DFT results

[PBEsol on HSE06 geometries] diamond-cubic Ge in Fd-3m, vacancy of Ge next to interstitial H, at the measured lattice, charge 0, spin 1/2, about Cs symmetry, nucleus: Ge with 3 Ge at 2.46 to 2.48 Å and 1 H at 2.75 Å, with the most spin (remark: probably depends on the cell's size; sensitive to the k-mesh; rough, as it's sensitive to the k-mesh; the isotropic part lacks core polarization): isotropic hyperfine coupling A_iso of the ⁷³Ge nucleus = -116 MHz, anisotropic ⁷³Ge hyperfine coupling constant b (A∥ = a + 2b) = -9.19 MHz